Calculated properties

Q: What does r2SCAN+rVV10 give for a surface Ru atom (bonded to 3 H and 9 Ru, and to C of the adsorbate; 0.4 Å above the adsorbate-free surface's top heavy atom) beside intact adsorbed CF2 on Ru(0001)-(1×1)-H with H in all fcc hollows (surface coverage 0.99 nm⁻²) (remark: at best metastable, as a reacted form is lower; a bond of the surface opens)?
A: The Ru-H bond length (min) is 1.58 Å, the longest Ru–H bond length is 1.79 Å, the Ru-Ru bond length (min) is 2.64 Å, the length of the longest ruthenium–ruthenium bond is 2.93 Å and the Ru(surface)-C(adsorbate) bond distance is 2.08 Å.